First-principles data

4H-SiC, F(C)–V(Si) pair, 4H polytype, charge +1, spin 1, on the hexagonal site of Si and the quasi-cubic site of C, about Cs symmetry, nucleus: C with 4 Si at 1.88 to 1.90 Å, 2.98 Å from the atom with the most spin, mean of 4 alike by HSE06 hybrid DFT => ¹³C Fermi contact term a 6.56 MHz, ¹³C anisotropic hyperfine parameter b (A∥ = a + 2b) 1.60 MHz, integrated spin magnetization in the atom's Voronoi volume 0.029 electrons, s-projected spin magnetization within the atom's PAW sphere 0.002 electrons, p-orbital spin population in the atom's PAW sphere 0.016 electrons
cubic diamond (C), Mg(C), charge +1, spin 3/2, about Td symmetry, nucleus: C with 4 C at 1.52 to 1.54 Å, 3.69 Å from the atom with the most spin, mean of 12 alike by PBEsol on HSE06 geometries => ¹³C Fermi contact term a 1.70 MHz, ¹³C anisotropic hyperfine parameter b (A∥ = a + 2b) 0.60 MHz, integrated spin magnetization in the atom's Voronoi volume 0.011 electrons